{"compound": "ordered Sr0.5Ca0.5AgCuSi2", "space_group": "C222", "method": "LDA (VWN)", "calculated energy band gap [eV]": 0.0}
{"compound": "Mg1 Se3 Zn2", "space_group": "Cm", "method": "r2SCAN meta-GGA", "mass per unit volume [g/cm³]": 4.537, "average nearest-neighbor distance ⟨d_NN⟩ [angstrom]": 2.470, "lattice constant a [angstrom]": 20.13, "lattice constant b [angstrom]": 4.067, "c-axis lattice parameter [angstrom]": 7.058, "lattice parameter β (conventional cell) [degrees]": 96.81}
{"compound": "Cu1 Ga1 S1 Se1", "space_group": "I2_12_12_1", "method": "r2SCAN meta-GGA", "maximum phonon frequency at Γ (simulation cell) [cm⁻¹]": 333.2}
{"compound": "Ba1 Mg1 O6 Se2", "space_group": "R-3", "method": "HSE06 hybrid DFT", "volume [A^3/atom]": 15}
{"compound": "Au1 Br1", "space_group": "C2/m", "system": "using the AuI cell parameters", "method": "rVV10", "calculated energy band gap [eV]": 0.8}
{"compound": "BaSr3Ag4Se6", "space_group": "Cm", "method": "r2SCAN meta-GGA", "hole effective mass (harmonic mean over directions) [m_e]": 0.450, "E_mix (ref. Ba2Ag2Se3 and Sr2Ag2Se3, both C2/m) [meV/atom]": -6.989}
{"compound": "Ba2 Mn1 O3", "space_group": "Immm", "system": "using the Sr2MnO3 cell parameters", "method": "PBEsol+DMFT", "maximum long-time d-shell magnetic moment in the paramagnetic phase [μ_B]": 3.976, "largest unscreened (instantaneous) d-shell local moment [μ_B]": 4.095}
{"compound": "NaBi2", "space_group": "Fd-3m", "method": "MACE-MPA-0 (machine-learned potential)", "E_f [eV per atom]": -0.1}
{"compound": "LaGe2TaO8", "space_group": "I-4m2", "method": "DFT (PBEsol)", "bulk modulus B_0 [GPa]": 181}
{"compound": "As4 B3 In1", "space_group": "R3m", "system": "pressurized to 10 GPa", "method": "PET-OMAD-S (machine-learned potential)", "remark": "without LO-TO splitting", "highest optical phonon frequency at Γ [cm⁻¹]": 733}
{"compound": "ordered Cu2FeSi0.5Ge0.5S4", "space_group": "Pm", "method": "HSE06 hybrid DFT", "remark": "without LO-TO splitting", "highest optical phonon frequency at Γ [cm⁻¹]": 517}
{"compound": "Ni1 Sb2", "space_group": "Pnnm", "method": "PBEsol+DMFT", "maximum long-time d-shell magnetic moment in the paramagnetic phase [μ_B]": 0.035, "largest unscreened (instantaneous) d-shell local moment [μ_B]": 0.978, "quasiparticle mass enhancement": 1.105}